Relaxed structures from a DFT study of these cases:
- a 2-atom Zn cluster on Ag(111)
- a single Zn adatom on Ag(111)
- a 3-atom Zn cluster on Ag(111)
- a 4-atom Zn cluster on Ag(111)
- a 5-atom Zn cluster on Ag(111)
- a 6-atom Zn cluster on Ag(111)

They can include metastable forms and reference structures, such as a clean host or a free molecule. Learned potentials proposed many of the starting structures, and made any amorphous part.

A slab (Ag64Zn3), relaxed in r2SCAN+rVV10 with the first 32 atoms held:
67
Lattice="11.5315 0 0 5.7657 9.9866 0 0 0 25.6" pbc="T T F"
Ag 1.441 0.832 2
Ag 4.324 0.832 2
Ag 7.207 0.832 2
Ag 10.09 0.832 2
Ag 2.883 3.329 2
Ag 5.766 3.329 2
Ag 8.649 3.329 2
Ag 11.532 3.329 2
Ag 4.324 5.826 2
Ag 7.207 5.826 2
Ag 10.09 5.826 2
Ag 12.973 5.826 2
Ag 5.766 8.322 2
Ag 8.649 8.322 2
Ag 11.532 8.322 2
Ag 14.414 8.322 2
Ag 2.883 1.664 4.354
Ag 5.766 1.664 4.354
Ag 8.649 1.664 4.354
Ag 11.532 1.664 4.354
Ag 4.324 4.161 4.354
Ag 7.207 4.161 4.354
Ag 10.09 4.161 4.354
Ag 12.973 4.161 4.354
Ag 5.766 6.658 4.354
Ag 8.649 6.658 4.354
Ag 11.532 6.658 4.354
Ag 14.414 6.658 4.354
Ag 7.207 9.154 4.354
Ag 10.09 9.154 4.354
Ag 12.973 9.154 4.354
Ag 15.856 9.154 4.354
Ag 10.098 7.494 6.638
Ag 2.869 0.013 6.673
Ag 5.764 0.004 6.675
Ag 8.658 0.005 6.685
Ag 11.534 0.007 6.692
Ag 4.315 2.498 6.673
Ag 7.21 2.5 6.678
Ag 10.097 2.496 6.69
Ag 12.955 2.484 6.723
Ag 2.879 4.984 6.673
Ag 5.765 4.992 6.672
Ag 8.651 4.988 6.678
Ag 11.536 4.975 6.675
Ag 4.329 7.49 6.678
Ag 7.203 7.494 6.678
Ag 12.976 7.486 6.675
Ag 4.327 0.847 9.018
Ag 7.204 0.829 9.011
Ag 2.871 3.321 9.023
Ag 5.755 3.326 9.011
Ag 8.624 3.293 9.023
Ag 4.317 5.818 9.007
Ag 7.182 5.81 9.021
Ag 12.987 5.819 9.018
Ag 10.139 5.883 8.955
Ag 5.725 8.318 9.023
Ag 8.719 8.336 8.952
Ag 11.562 8.34 9.017
Ag 14.412 8.32 9.011
Ag 1.434 0.819 9.121
Ag 10.087 0.83 9.051
Ag 11.52 3.324 9.115
Zn 9.94 4.388 11.023
Zn 7.334 8.893 11.037
Zn 8.733 6.699 11.104

A slab (Ag64Zn3), relaxed in RPBE with the first 32 atoms held:
67
Lattice="11.9102 0 0 5.9551 10.3145 0 0 0 26.4407" pbc="T T F"
Ag 1.488 0.859 2.066
Ag 4.466 0.859 2.066
Ag 7.444 0.859 2.066
Ag 10.421 0.859 2.066
Ag 2.978 3.438 2.066
Ag 5.955 3.438 2.066
Ag 8.933 3.438 2.066
Ag 11.911 3.438 2.066
Ag 4.466 6.017 2.066
Ag 7.444 6.017 2.066
Ag 10.421 6.017 2.066
Ag 13.399 6.017 2.066
Ag 5.955 8.595 2.066
Ag 8.933 8.595 2.066
Ag 11.911 8.595 2.066
Ag 14.887 8.595 2.066
Ag 2.978 1.719 4.497
Ag 5.955 1.719 4.497
Ag 8.933 1.719 4.497
Ag 11.911 1.719 4.497
Ag 4.466 4.298 4.497
Ag 7.444 4.298 4.497
Ag 10.421 4.298 4.497
Ag 13.399 4.298 4.497
Ag 5.955 6.877 4.497
Ag 8.933 6.877 4.497
Ag 11.911 6.877 4.497
Ag 14.887 6.877 4.497
Ag 7.444 9.455 4.497
Ag 10.421 9.455 4.497
Ag 13.399 9.455 4.497
Ag 16.377 9.455 4.497
Ag 8.939 0.007 6.88
Ag 11.904 0.007 6.88
Ag 4.467 2.585 6.89
Ag 7.45 2.582 6.882
Ag 10.422 2.564 6.907
Ag 13.393 2.582 6.882
Ag 5.964 5.159 6.88
Ag 8.92 5.164 6.907
Ag 11.923 5.164 6.907
Ag 14.879 5.159 6.88
Ag 4.466 7.736 6.916
Ag 7.447 7.727 6.88
Ag 10.422 7.729 6.882
Ag 13.396 7.727 6.88
Ag 8.928 10.311 6.89
Ag 11.916 10.311 6.89
Ag 1.5 0.879 9.3
Ag 4.466 0.86 9.289
Ag 7.433 0.878 9.3
Ag 2.967 3.419 9.3
Ag 5.966 3.419 9.3
Ag 8.936 3.44 9.306
Ag 11.907 3.44 9.307
Ag 4.466 5.927 9.266
Ag 10.421 6.013 9.307
Ag 6.033 8.64 9.266
Ag 8.955 8.595 9.3
Ag 11.888 8.595 9.3
Ag 14.81 8.64 9.266
Ag 10.421 0.855 9.39
Ag 7.44 6.019 9.39
Ag 13.403 6.019 9.39
Zn 5.822 6.953 11.47
Zn 15.022 6.954 11.47
Zn 16.377 9.301 11.47

A slab (Ag64Zn3), relaxed in PBEsol with the first 32 atoms held:
67
Lattice="11.467 0 0 5.7335 9.9307 0 0 0 25.4569" pbc="T T F"
Ag 1.433 0.827 1.989
Ag 4.3 0.827 1.989
Ag 7.167 0.827 1.989
Ag 10.034 0.827 1.989
Ag 2.867 3.31 1.989
Ag 5.734 3.31 1.989
Ag 8.601 3.31 1.989
Ag 11.467 3.31 1.989
Ag 4.3 5.793 1.989
Ag 7.167 5.793 1.989
Ag 10.034 5.793 1.989
Ag 12.901 5.793 1.989
Ag 5.734 8.275 1.989
Ag 8.601 8.275 1.989
Ag 11.467 8.275 1.989
Ag 14.333 8.275 1.989
Ag 2.867 1.655 4.33
Ag 5.734 1.655 4.33
Ag 8.601 1.655 4.33
Ag 11.467 1.655 4.33
Ag 4.3 4.138 4.33
Ag 7.167 4.138 4.33
Ag 10.034 4.138 4.33
Ag 12.901 4.138 4.33
Ag 5.734 6.621 4.33
Ag 8.601 6.621 4.33
Ag 11.467 6.621 4.33
Ag 14.333 6.621 4.33
Ag 7.167 9.103 4.33
Ag 10.034 9.103 4.33
Ag 12.9 9.103 4.33
Ag 15.767 9.103 4.33
Ag 8.605 0.01 6.624
Ag 11.462 0.01 6.624
Ag 4.3 2.49 6.643
Ag 7.171 2.485 6.635
Ag 12.896 2.485 6.635
Ag 5.744 4.964 6.624
Ag 14.322 4.964 6.624
Ag 7.173 7.438 6.624
Ag 10.034 7.443 6.635
Ag 12.894 7.439 6.624
Ag 8.593 9.926 6.643
Ag 11.474 9.926 6.643
Ag 10.034 2.472 6.651
Ag 8.591 4.97 6.651
Ag 11.476 4.97 6.651
Ag 4.3 7.448 6.658
Ag 4.3 0.827 8.944
Ag 4.3 5.701 8.908
Ag 5.812 8.32 8.908
Ag 14.254 8.321 8.908
Ag 1.442 0.846 8.96
Ag 7.158 0.846 8.96
Ag 10.033 0.831 9.027
Ag 2.854 3.292 8.96
Ag 5.745 3.292 8.96
Ag 8.604 3.312 8.958
Ag 11.463 3.312 8.958
Ag 7.17 5.79 9.027
Ag 10.033 5.788 8.958
Ag 12.897 5.79 9.027
Ag 8.621 8.273 8.96
Ag 11.446 8.273 8.96
Zn 5.601 6.696 10.981
Zn 14.467 6.697 10.981
Zn 15.767 8.949 10.981

A slab (Ag64Zn4), relaxed in r2SCAN+rVV10 with the first 32 atoms held:
68
Lattice="11.5315 0 0 5.7657 9.9866 0 0 0 25.6" pbc="T T F"
Ag 1.441 0.832 2
Ag 4.324 0.832 2
Ag 7.207 0.832 2
Ag 10.09 0.832 2
Ag 2.883 3.329 2
Ag 5.766 3.329 2
Ag 8.649 3.329 2
Ag 11.532 3.329 2
Ag 4.324 5.826 2
Ag 7.207 5.826 2
Ag 10.09 5.826 2
Ag 12.973 5.826 2
Ag 5.766 8.322 2
Ag 8.649 8.322 2
Ag 11.532 8.322 2
Ag 14.414 8.322 2
Ag 2.883 1.664 4.354
Ag 5.766 1.664 4.354
Ag 8.649 1.664 4.354
Ag 11.532 1.664 4.354
Ag 4.324 4.161 4.354
Ag 7.207 4.161 4.354
Ag 10.09 4.161 4.354
Ag 12.973 4.161 4.354
Ag 5.766 6.658 4.354
Ag 8.649 6.658 4.354
Ag 11.532 6.658 4.354
Ag 14.414 6.658 4.354
Ag 7.207 9.154 4.354
Ag 10.09 9.154 4.354
Ag 12.973 9.154 4.354
Ag 15.856 9.154 4.354
Ag 7.181 2.482 6.643
Ag 10.12 2.482 6.644
Ag 8.651 5.028 6.647
Ag 0.001 0.003 6.692
Ag 5.769 0.004 6.692
Ag 8.651 0.011 6.684
Ag 4.33 2.504 6.693
Ag 12.971 2.504 6.693
Ag 2.885 4.993 6.678
Ag 5.762 4.992 6.665
Ag 11.54 4.991 6.665
Ag 4.328 7.497 6.691
Ag 7.213 7.504 6.679
Ag 10.09 7.503 6.679
Ag 12.975 7.496 6.691
Ag 8.651 9.981 6.691
Ag 8.649 3.334 8.816
Ag 1.445 0.841 9.021
Ag 4.326 0.841 9.022
Ag 2.885 3.33 9.025
Ag 4.305 5.828 9.025
Ag 12.997 5.827 9.026
Ag 7.132 5.858 8.987
Ag 10.169 5.857 8.989
Ag 5.763 8.341 9.036
Ag 11.54 8.341 9.036
Ag 14.417 8.326 9.031
Ag 7.203 0.812 9.063
Ag 10.099 0.812 9.063
Ag 5.757 3.34 9.088
Ag 11.543 3.341 9.088
Ag 8.651 8.332 9.09
Zn 8.658 1.904 11.018
Zn 8.648 6.519 11.044
Zn 7.357 4.225 11.086
Zn 9.943 4.229 11.089

A slab (Ag64Zn4), relaxed in r2SCAN+rVV10 with the first 32 atoms held:
68
Lattice="11.5315 0 0 5.7657 9.9866 0 0 0 25.6" pbc="T T F"
Ag 1.441 0.832 2
Ag 4.324 0.832 2
Ag 7.207 0.832 2
Ag 10.09 0.832 2
Ag 2.883 3.329 2
Ag 5.766 3.329 2
Ag 8.649 3.329 2
Ag 11.532 3.329 2
Ag 4.324 5.826 2
Ag 7.207 5.826 2
Ag 10.09 5.826 2
Ag 12.973 5.826 2
Ag 5.766 8.322 2
Ag 8.649 8.322 2
Ag 11.532 8.322 2
Ag 14.414 8.322 2
Ag 2.883 1.664 4.354
Ag 5.766 1.664 4.354
Ag 8.649 1.664 4.354
Ag 11.532 1.664 4.354
Ag 4.324 4.161 4.354
Ag 7.207 4.161 4.354
Ag 10.09 4.161 4.354
Ag 12.973 4.161 4.354
Ag 5.766 6.658 4.354
Ag 8.649 6.658 4.354
Ag 11.532 6.658 4.354
Ag 14.414 6.658 4.354
Ag 7.207 9.154 4.354
Ag 10.09 9.154 4.354
Ag 12.973 9.154 4.354
Ag 15.856 9.154 4.354
Ag 2.886 0.027 6.636
Ag 7.189 7.478 6.638
Ag 10.125 7.471 6.636
Ag 0.003 0.001 6.685
Ag 8.661 0.007 6.694
Ag 4.335 2.488 6.694
Ag 7.219 2.492 6.677
Ag 10.093 2.487 6.694
Ag 12.977 2.515 6.666
Ag 2.888 4.993 6.676
Ag 5.78 4.992 6.693
Ag 8.652 5.009 6.71
Ag 11.535 4.991 6.684
Ag 12.977 7.492 6.685
Ag 15.844 7.482 6.665
Ag 11.522 9.979 6.712
Ag 8.667 8.318 8.811
Ag 7.217 0.831 9.022
Ag 1.474 0.911 8.988
Ag 2.907 3.345 9.03
Ag 5.783 3.322 9.02
Ag 8.657 3.325 9.021
Ag 11.534 3.335 9.03
Ag 4.325 5.801 9.029
Ag 12.99 5.818 9.031
Ag 5.716 8.259 8.987
Ag 14.412 8.321 9.029
Ag 4.334 0.841 9.102
Ag 10.101 0.828 9.092
Ag 7.207 5.819 9.099
Ag 10.129 5.803 9.074
Ag 11.572 8.304 9.076
Zn 9.892 7.596 11.027
Zn 5.905 9.91 11.046
Zn 7.239 7.646 11.096
Zn 8.534 9.879 11.095

A slab (Ag64Zn4), relaxed in r2SCAN+rVV10 with the first 32 atoms held:
68
Lattice="11.5315 0 0 5.7657 9.9866 0 0 0 25.6" pbc="T T F"
Ag 1.441 0.832 2
Ag 4.324 0.832 2
Ag 7.207 0.832 2
Ag 10.09 0.832 2
Ag 2.883 3.329 2
Ag 5.766 3.329 2
Ag 8.649 3.329 2
Ag 11.532 3.329 2
Ag 4.324 5.826 2
Ag 7.207 5.826 2
Ag 10.09 5.826 2
Ag 12.973 5.826 2
Ag 5.766 8.322 2
Ag 8.649 8.322 2
Ag 11.532 8.322 2
Ag 14.414 8.322 2
Ag 2.883 1.664 4.354
Ag 5.766 1.664 4.354
Ag 8.649 1.664 4.354
Ag 11.532 1.664 4.354
Ag 4.324 4.161 4.354
Ag 7.207 4.161 4.354
Ag 10.09 4.161 4.354
Ag 12.973 4.161 4.354
Ag 5.766 6.658 4.354
Ag 8.649 6.658 4.354
Ag 11.532 6.658 4.354
Ag 14.414 6.658 4.354
Ag 7.207 9.154 4.354
Ag 10.09 9.154 4.354
Ag 12.973 9.154 4.354
Ag 15.856 9.154 4.354
Ag 2.886 0 6.677
Ag 8.651 0.001 6.678
Ag 1.442 2.497 6.688
Ag 4.33 2.497 6.687
Ag 7.214 2.499 6.673
Ag 10.09 2.5 6.672
Ag 2.886 4.998 6.687
Ag 5.77 4.995 6.676
Ag 8.652 4.993 6.676
Ag 11.534 4.995 6.676
Ag 4.33 7.494 6.673
Ag 7.209 7.492 6.676
Ag 10.093 7.491 6.674
Ag 12.973 7.493 6.672
Ag 5.769 9.984 6.672
Ag 11.534 9.985 6.671
Ag 1.456 0.833 9.024
Ag 4.316 0.833 9.024
Ag 7.169 0.856 8.992
Ag 10.135 0.858 8.99
Ag 2.885 3.33 9.011
Ag 5.764 3.34 9.024
Ag 11.539 3.341 9.024
Ag 8.651 3.359 9.034
Ag 4.333 5.818 9.024
Ag 7.212 5.827 9.015
Ag 10.09 5.827 9.015
Ag 12.97 5.818 9.024
Ag 5.794 8.309 9.034
Ag 8.65 8.32 9.015
Ag 11.505 8.307 9.028
Ag 14.416 8.278 8.993
Zn 8.66 1.69 11.048
Zn 12.933 9.135 11.046
Zn 15.889 9.152 11.047
Zn 14.402 9.975 12.856

A slab (Ag64Zn4), relaxed in r2SCAN+rVV10 with the first 32 atoms held:
68
Lattice="11.5315 0 0 5.7657 9.9866 0 0 0 25.6" pbc="T T F"
Ag 1.441 0.832 2
Ag 4.324 0.832 2
Ag 7.207 0.832 2
Ag 10.09 0.832 2
Ag 2.883 3.329 2
Ag 5.766 3.329 2
Ag 8.649 3.329 2
Ag 11.532 3.329 2
Ag 4.324 5.826 2
Ag 7.207 5.826 2
Ag 10.09 5.826 2
Ag 12.973 5.826 2
Ag 5.766 8.322 2
Ag 8.649 8.322 2
Ag 11.532 8.322 2
Ag 14.414 8.322 2
Ag 2.883 1.664 4.354
Ag 5.766 1.664 4.354
Ag 8.649 1.664 4.354
Ag 11.532 1.664 4.354
Ag 4.324 4.161 4.354
Ag 7.207 4.161 4.354
Ag 10.09 4.161 4.354
Ag 12.973 4.161 4.354
Ag 5.766 6.658 4.354
Ag 8.649 6.658 4.354
Ag 11.532 6.658 4.354
Ag 14.414 6.658 4.354
Ag 7.207 9.154 4.354
Ag 10.09 9.154 4.354
Ag 12.973 9.154 4.354
Ag 15.856 9.154 4.354
Ag 0.003 0.001 6.691
Ag 2.891 0.001 6.691
Ag 5.774 0.007 6.672
Ag 8.651 0.006 6.673
Ag 1.447 2.501 6.689
Ag 4.329 2.501 6.679
Ag 7.213 2.496 6.678
Ag 10.097 2.501 6.679
Ag 5.771 4.995 6.671
Ag 8.654 4.995 6.671
Ag 11.541 5 6.68
Ag 14.415 5 6.68
Ag 4.331 7.492 6.669
Ag 7.212 7.492 6.682
Ag 10.092 7.491 6.668
Ag 12.978 7.491 6.684
Ag 1.449 0.835 9.016
Ag 4.325 0.848 9.027
Ag 10.104 0.848 9.027
Ag 7.214 0.866 9.04
Ag 2.892 3.328 9.026
Ag 5.775 3.33 9.016
Ag 8.653 3.33 9.016
Ag 11.537 3.328 9.026
Ag 4.364 5.806 9.011
Ag 7.214 5.824 9.016
Ag 10.064 5.806 9.011
Ag 12.98 5.804 9.044
Ag 5.781 8.323 9.033
Ag 8.646 8.323 9.032
Ag 11.498 8.353 8.985
Ag 14.459 8.353 8.989
Zn 11.329 6.709 11.058
Zn 14.633 6.703 11.059
Zn 12.97 9.19 11.055
Zn 12.983 7.372 12.751

A slab (Ag64Zn4), relaxed in RPBE with the first 32 atoms held:
68
Lattice="11.9102 0 0 5.9551 10.3145 0 0 0 26.4407" pbc="T T F"
Ag 1.488 0.859 2.066
Ag 4.466 0.859 2.066
Ag 7.444 0.859 2.066
Ag 10.421 0.859 2.066
Ag 2.978 3.438 2.066
Ag 5.955 3.438 2.066
Ag 8.933 3.438 2.066
Ag 11.911 3.438 2.066
Ag 4.466 6.017 2.066
Ag 7.444 6.017 2.066
Ag 10.421 6.017 2.066
Ag 13.399 6.017 2.066
Ag 5.955 8.595 2.066
Ag 8.933 8.595 2.066
Ag 11.911 8.595 2.066
Ag 14.887 8.595 2.066
Ag 2.978 1.719 4.497
Ag 5.955 1.719 4.497
Ag 8.933 1.719 4.497
Ag 11.911 1.719 4.497
Ag 4.466 4.298 4.497
Ag 7.444 4.298 4.497
Ag 10.421 4.298 4.497
Ag 13.399 4.298 4.497
Ag 5.955 6.877 4.497
Ag 8.933 6.877 4.497
Ag 11.911 6.877 4.497
Ag 14.887 6.877 4.497
Ag 7.444 9.455 4.497
Ag 10.421 9.455 4.497
Ag 13.399 9.455 4.497
Ag 16.377 9.455 4.497
Ag 5.959 0.004 6.902
Ag 8.932 0.009 6.893
Ag 11.906 0.004 6.902
Ag 4.475 2.587 6.906
Ag 7.422 2.564 6.867
Ag 10.443 2.564 6.867
Ag 13.39 2.587 6.906
Ag 2.977 5.154 6.884
Ag 5.955 5.155 6.881
Ag 8.932 5.179 6.877
Ag 11.911 5.155 6.881
Ag 7.449 7.74 6.896
Ag 10.416 7.74 6.896
Ag 13.397 7.74 6.895
Ag 16.378 7.74 6.895
Ag 8.932 10.302 6.908
Ag 8.933 3.428 9.151
Ag 1.485 0.866 9.304
Ag 4.469 0.866 9.304
Ag 2.978 3.44 9.306
Ag 4.446 6.018 9.304
Ag 7.376 6.04 9.302
Ag 10.49 6.039 9.301
Ag 13.419 6.018 9.304
Ag 5.947 8.611 9.313
Ag 11.918 8.612 9.313
Ag 14.888 8.592 9.31
Ag 7.445 0.837 9.356
Ag 10.421 0.836 9.356
Ag 5.952 3.459 9.383
Ag 11.914 3.458 9.383
Ag 8.933 8.592 9.387
Zn 8.935 1.919 11.452
Zn 7.579 4.37 11.523
Zn 10.289 4.37 11.523
Zn 8.934 6.768 11.476

A slab (Ag64Zn4), relaxed in PBEsol with the first 32 atoms held:
68
Lattice="11.467 0 0 5.7335 9.9307 0 0 0 25.4569" pbc="T T F"
Ag 1.433 0.827 1.989
Ag 4.3 0.827 1.989
Ag 7.167 0.827 1.989
Ag 10.034 0.827 1.989
Ag 2.867 3.31 1.989
Ag 5.734 3.31 1.989
Ag 8.601 3.31 1.989
Ag 11.467 3.31 1.989
Ag 4.3 5.793 1.989
Ag 7.167 5.793 1.989
Ag 10.034 5.793 1.989
Ag 12.901 5.793 1.989
Ag 5.734 8.275 1.989
Ag 8.601 8.275 1.989
Ag 11.467 8.275 1.989
Ag 14.333 8.275 1.989
Ag 2.867 1.655 4.33
Ag 5.734 1.655 4.33
Ag 8.601 1.655 4.33
Ag 11.467 1.655 4.33
Ag 4.3 4.138 4.33
Ag 7.167 4.138 4.33
Ag 10.034 4.138 4.33
Ag 12.901 4.138 4.33
Ag 5.734 6.621 4.33
Ag 8.601 6.621 4.33
Ag 11.467 6.621 4.33
Ag 14.333 6.621 4.33
Ag 7.167 9.103 4.33
Ag 10.034 9.103 4.33
Ag 12.9 9.103 4.33
Ag 15.767 9.103 4.33
Ag 8.601 0.01 6.646
Ag 7.141 2.468 6.606
Ag 10.06 2.468 6.607
Ag 2.867 4.964 6.638
Ag 5.728 4.963 6.628
Ag 8.601 4.997 6.614
Ag 11.473 4.963 6.628
Ag 7.17 7.459 6.64
Ag 10.031 7.459 6.641
Ag 5.735 0.003 6.652
Ag 11.466 0.002 6.652
Ag 4.305 2.488 6.653
Ag 12.896 2.488 6.653
Ag 12.899 7.454 6.651
Ag 15.769 7.454 6.651
Ag 8.601 9.924 6.651
Ag 8.6 3.312 8.776
Ag 7.093 5.825 8.939
Ag 10.108 5.825 8.939
Ag 1.436 0.835 8.961
Ag 4.299 0.835 8.961
Ag 7.16 0.808 9.005
Ag 10.042 0.807 9.004
Ag 2.867 3.311 8.962
Ag 5.724 3.32 9.029
Ag 11.477 3.32 9.029
Ag 4.279 5.795 8.965
Ag 12.922 5.795 8.965
Ag 5.728 8.293 8.977
Ag 8.601 8.287 9.03
Ag 11.473 8.293 8.977
Ag 14.334 8.279 8.972
Zn 8.606 1.873 10.956
Zn 7.308 4.2 11.026
Zn 9.894 4.202 11.027
Zn 8.6 6.496 10.983

A slab (Ag64Zn4), relaxed in RPBE with the first 32 atoms held:
68
Lattice="11.9102 0 0 5.9551 10.3145 0 0 0 26.4407" pbc="T T F"
Ag 1.488 0.859 2.066
Ag 4.466 0.859 2.066
Ag 7.444 0.859 2.066
Ag 10.421 0.859 2.066
Ag 2.978 3.438 2.066
Ag 5.955 3.438 2.066
Ag 8.933 3.438 2.066
Ag 11.911 3.438 2.066
Ag 4.466 6.017 2.066
Ag 7.444 6.017 2.066
Ag 10.421 6.017 2.066
Ag 13.399 6.017 2.066
Ag 5.955 8.595 2.066
Ag 8.933 8.595 2.066
Ag 11.911 8.595 2.066
Ag 14.887 8.595 2.066
Ag 2.978 1.719 4.497
Ag 5.955 1.719 4.497
Ag 8.933 1.719 4.497
Ag 11.911 1.719 4.497
Ag 4.466 4.298 4.497
Ag 7.444 4.298 4.497
Ag 10.421 4.298 4.497
Ag 13.399 4.298 4.497
Ag 5.955 6.877 4.497
Ag 8.933 6.877 4.497
Ag 11.911 6.877 4.497
Ag 14.887 6.877 4.497
Ag 7.444 9.455 4.497
Ag 10.421 9.455 4.497
Ag 13.399 9.455 4.497
Ag 16.377 9.455 4.497
Ag 2.977 -0.001 6.884
Ag 8.933 0 6.905
Ag 1.488 2.578 6.892
Ag 4.466 2.578 6.892
Ag 7.448 2.575 6.892
Ag 10.417 2.576 6.891
Ag 2.977 5.158 6.892
Ag 5.955 5.157 6.883
Ag 8.932 5.153 6.889
Ag 11.91 5.157 6.883
Ag 7.44 7.737 6.889
Ag 10.424 7.737 6.889
Ag 13.399 7.741 6.892
Ag 16.376 7.741 6.892
Ag 11.915 10.312 6.891
Ag 17.861 10.311 6.891
Ag 1.501 0.86 9.305
Ag 4.454 0.86 9.304
Ag 7.402 0.884 9.307
Ag 10.464 0.884 9.303
Ag 2.977 3.438 9.292
Ag 5.948 3.448 9.304
Ag 11.917 3.449 9.304
Ag 8.933 3.462 9.332
Ag 4.471 6.006 9.304
Ag 7.446 6.018 9.296
Ag 10.419 6.018 9.297
Ag 13.393 6.006 9.304
Ag 14.888 8.548 9.308
Ag 5.976 8.583 9.332
Ag 8.932 8.593 9.297
Ag 11.889 8.583 9.331
Zn 8.942 1.764 11.467
Zn 13.35 9.43 11.467
Zn 16.423 9.441 11.467
Zn 14.88 10.308 13.393

A slab (Ag64Zn4), relaxed in PBEsol with the first 32 atoms held:
68
Lattice="11.467 0 0 5.7335 9.9307 0 0 0 25.4569" pbc="T T F"
Ag 1.433 0.827 1.989
Ag 4.3 0.827 1.989
Ag 7.167 0.827 1.989
Ag 10.034 0.827 1.989
Ag 2.867 3.31 1.989
Ag 5.734 3.31 1.989
Ag 8.601 3.31 1.989
Ag 11.467 3.31 1.989
Ag 4.3 5.793 1.989
Ag 7.167 5.793 1.989
Ag 10.034 5.793 1.989
Ag 12.901 5.793 1.989
Ag 5.734 8.275 1.989
Ag 8.601 8.275 1.989
Ag 11.467 8.275 1.989
Ag 14.333 8.275 1.989
Ag 2.867 1.655 4.33
Ag 5.734 1.655 4.33
Ag 8.601 1.655 4.33
Ag 11.467 1.655 4.33
Ag 4.3 4.138 4.33
Ag 7.167 4.138 4.33
Ag 10.034 4.138 4.33
Ag 12.901 4.138 4.33
Ag 5.734 6.621 4.33
Ag 8.601 6.621 4.33
Ag 11.467 6.621 4.33
Ag 14.333 6.621 4.33
Ag 7.167 9.103 4.33
Ag 10.034 9.103 4.33
Ag 12.9 9.103 4.33
Ag 15.767 9.103 4.33
Ag 8.601 0 6.644
Ag 4.304 2.481 6.647
Ag 7.171 2.483 6.634
Ag 10.031 2.484 6.634
Ag 12.897 2.481 6.648
Ag 5.735 4.966 6.636
Ag 8.6 4.963 6.637
Ag 11.466 4.966 6.636
Ag 14.334 4.969 6.648
Ag 7.165 7.449 6.637
Ag 10.036 7.449 6.636
Ag 4.303 7.451 6.635
Ag 12.899 7.451 6.635
Ag 5.733 9.927 6.634
Ag 8.601 9.929 6.636
Ag 11.469 9.928 6.634
Ag 7.126 0.852 8.946
Ag 10.077 0.853 8.942
Ag 14.335 8.228 8.947
Ag 1.447 0.827 8.964
Ag 4.288 0.827 8.964
Ag 2.867 3.31 8.951
Ag 5.728 3.321 8.963
Ag 8.601 3.339 8.978
Ag 11.473 3.322 8.964
Ag 4.307 5.782 8.963
Ag 7.17 5.794 8.954
Ag 10.031 5.794 8.955
Ag 12.894 5.783 8.964
Ag 5.759 8.261 8.977
Ag 8.6 8.273 8.955
Ag 11.441 8.26 8.975
Zn 8.609 1.685 10.99
Zn 12.863 9.084 10.989
Zn 15.801 9.096 10.99
Zn 14.326 9.924 12.819

A slab (Ag64Zn5), relaxed in r2SCAN+rVV10 with the first 32 atoms held:
69
Lattice="11.5315 0 0 5.7657 9.9866 0 0 0 25.6" pbc="T T F"
Ag 1.441 0.832 2
Ag 4.324 0.832 2
Ag 7.207 0.832 2
Ag 10.09 0.832 2
Ag 2.883 3.329 2
Ag 5.766 3.329 2
Ag 8.649 3.329 2
Ag 11.532 3.329 2
Ag 4.324 5.826 2
Ag 7.207 5.826 2
Ag 10.09 5.826 2
Ag 12.973 5.826 2
Ag 5.766 8.322 2
Ag 8.649 8.322 2
Ag 11.532 8.322 2
Ag 14.414 8.322 2
Ag 2.883 1.664 4.354
Ag 5.766 1.664 4.354
Ag 8.649 1.664 4.354
Ag 11.532 1.664 4.354
Ag 4.324 4.161 4.354
Ag 7.207 4.161 4.354
Ag 10.09 4.161 4.354
Ag 12.973 4.161 4.354
Ag 5.766 6.658 4.354
Ag 8.649 6.658 4.354
Ag 11.532 6.658 4.354
Ag 14.414 6.658 4.354
Ag 7.207 9.154 4.354
Ag 10.09 9.154 4.354
Ag 12.973 9.154 4.354
Ag 15.856 9.154 4.354
Ag 7.173 2.477 6.639
Ag 10.118 2.477 6.65
Ag 8.646 5.027 6.65
Ag 11.54 4.998 6.646
Ag 5.765 0 6.699
Ag 8.641 0.009 6.675
Ag 1.449 2.485 6.683
Ag 4.324 2.496 6.699
Ag 2.887 4.984 6.681
Ag 5.77 4.982 6.675
Ag 4.33 7.493 6.694
Ag 7.209 7.499 6.687
Ag 10.084 7.501 6.683
Ag 12.967 7.497 6.682
Ag 5.775 9.983 6.687
Ag 8.633 9.977 6.724
Ag 8.635 3.321 8.817
Ag 10.072 0.749 9.01
Ag 4.316 0.827 9.03
Ag 2.895 3.323 9.039
Ag 11.585 3.392 8.993
Ag 4.307 5.822 9.024
Ag 10.172 5.84 8.993
Ag 13.005 5.844 9.019
Ag 7.127 5.851 9.01
Ag 5.767 8.322 9.049
Ag 11.533 8.335 9.039
Ag 14.403 8.309 9.024
Ag 1.431 0.84 9.121
Ag 7.2 0.818 9.092
Ag 5.75 3.329 9.091
Ag 8.65 8.309 9.121
Zn 11.335 1.841 11.056
Zn 8.748 1.855 11.06
Zn 7.422 4.15 11.06
Zn 10.081 4.155 11.147
Zn 8.704 6.398 11.056
